{"formula": "low-density amorphous InGaZnO4 (5.24 g/cm³)", "case": "O atom (bonded to 1 In, 1 Ga and 1 Zn at 1.82 to 2.16 Å), quenched structure 7, no defects", "xc": "HSE06 on r2SCAN geometries", "remark": "such values missed their lab check; a learned potential made the glass", "nuclear quadrupole coupling constant C_Q of ¹⁷O [MHz]": 4.10}